compound, symmetry, system, functional, strain energy [meV atom⁻¹], average of the two in-plane principal stresses (tension taken as positive) [GPa]
scandium aluminum nitride ScAl₅N₆, "P-4m2, #115", -0.8% isotropic strain within the (110) plane, r2SCAN, 1.265, -2.161